Computed values

HSE06 gives trigonal SrB<sub>2</sub>O<sub>3</sub>F<sub>2</sub> [P31m] a K<sub>0</sub> of 86 GPa.